Compound  Case  Functional  Remark  Core-level O 1s binding energy (from the vacuum level of the adsorbate-free surface, calibrated to one measured line) [eV]  Core-level O 1s binding-energy shift (relative to the substrate's own line) [eV]
am-HfO2 with a surface OH concentration of 6.7 per nm²  surface O atom (bonded to H and Hf, and to Hf of the adsorbate; 0.1 Å above the adsorbate-free surface's top heavy atom) beside reacted Hf(NEtMe)4 (turned into C12H33HfN4 (with H from the slab, on O)), coverage 0.42 × 10¹⁴ cm⁻²  PBEsol ΔSCF on r2SCAN+rVV10 geometries  its lab check passed, but had no case like this; one small patch, and a learned potential made the glass; other products may be lower  536.07  1.56
α-cristobalite SiO2(101) surface with 4.9 F atoms per nm²  surface O atom (bonded to 2 Si, and to Zr of the adsorbate; 1.3 Å below the adsorbate-free surface's top heavy atom) beside reacted Zr(NMe2)4 (split into C6H18FN3Zr (with F from the slab, on O and Si) and C2H6N (on Si)), coverage 0.61 × 10¹⁴ cm⁻²  HSE06 ΔSCF on r2SCAN+rVV10 geometries  its lab check passed, but had no case like this; other products may be lower  538.77  -0.20